{"formula": "Pd₄Cu₄Zn", "sg": "I4/mmm", "xc": "r²SCAN", "reflectivity for light of wavelength 450 nm [%]": 53, "reflectivity for light of wavelength 550 nm [%]": 60, "reflectivity for light of wavelength 633 nm [%]": 64, "reflectivity for light of wavelength 650 nm [%]": 64}
{"formula": "SmAu₂Al₂", "sg": "P4/nmm", "xc": "r²SCAN", "reflectivity for light of wavelength 450 nm [%]": 42, "reflectivity for light of wavelength 550 nm [%]": 46, "reflectivity for light of wavelength 633 nm [%]": 56, "reflectivity for light of wavelength 650 nm [%]": 58}
{"formula": "Cu5Zn", "sg": "P-62m", "xc": "r²SCAN", "reflectivity for light of wavelength 450 nm [%]": 66, "reflectivity for light of wavelength 550 nm [%]": 74, "reflectivity for light of wavelength 633 nm [%]": 81, "reflectivity for light of wavelength 650 nm [%]": 83}
{"formula": "Y₅PdZn₄", "sg": "P4/mmm", "xc": "r²SCAN", "reflectivity for light of wavelength 450 nm [%]": 45, "reflectivity for light of wavelength 550 nm [%]": 46, "reflectivity for light of wavelength 633 nm [%]": 49, "reflectivity for light of wavelength 650 nm [%]": 50}
{"formula": "Sr₂Ag₃In₄Sn", "sg": "P4̄m2", "xc": "r²SCAN", "reflectivity for light of wavelength 450 nm [%]": 57, "reflectivity for light of wavelength 550 nm [%]": 58, "reflectivity for light of wavelength 633 nm [%]": 56, "reflectivity for light of wavelength 650 nm [%]": 56}
{"formula": "BaCuZnGa", "sg": "R3m", "xc": "r²SCAN", "reflectivity for light of wavelength 450 nm [%]": 34, "reflectivity for light of wavelength 550 nm [%]": 56, "reflectivity for light of wavelength 633 nm [%]": 56, "reflectivity for light of wavelength 650 nm [%]": 54}
{"formula": "Y₃Rh₅B₂", "sg": "P4/mbm", "xc": "r²SCAN", "reflectivity for light of wavelength 450 nm [%]": 40, "reflectivity for light of wavelength 550 nm [%]": 50, "reflectivity for light of wavelength 633 nm [%]": 55, "reflectivity for light of wavelength 650 nm [%]": 55}
{"formula": "YbZn₁₃", "sg": "Fm3̄c", "xc": "r²SCAN", "reflectivity for light of wavelength 450 nm [%]": 72, "reflectivity for light of wavelength 550 nm [%]": 71, "reflectivity for light of wavelength 633 nm [%]": 67, "reflectivity for light of wavelength 650 nm [%]": 67}
{"formula": "BaIn₂Bi", "sg": "P4/mmm", "xc": "r2SCAN+rVV10", "reflectivity for light of wavelength 450 nm [%]": 67, "reflectivity for light of wavelength 550 nm [%]": 67, "reflectivity for light of wavelength 633 nm [%]": 69, "reflectivity for light of wavelength 650 nm [%]": 69}
{"formula": "V6GaP", "sg": "Pm-3", "xc": "r²SCAN", "reflectivity for light of wavelength 450 nm [%]": 58, "reflectivity for light of wavelength 550 nm [%]": 59, "reflectivity for light of wavelength 633 nm [%]": 59, "reflectivity for light of wavelength 650 nm [%]": 59}
{"formula": "Nb₅GaSi₂", "sg": "I4/mcm", "xc": "r²SCAN", "reflectivity for light of wavelength 450 nm [%]": 50, "reflectivity for light of wavelength 550 nm [%]": 50, "reflectivity for light of wavelength 633 nm [%]": 52, "reflectivity for light of wavelength 650 nm [%]": 53}
{"formula": "Ag₆InSb", "sg": "P4/mmm", "xc": "r²SCAN", "reflectivity for light of wavelength 450 nm [%]": 65, "reflectivity for light of wavelength 550 nm [%]": 61, "reflectivity for light of wavelength 633 nm [%]": 68, "reflectivity for light of wavelength 650 nm [%]": 69}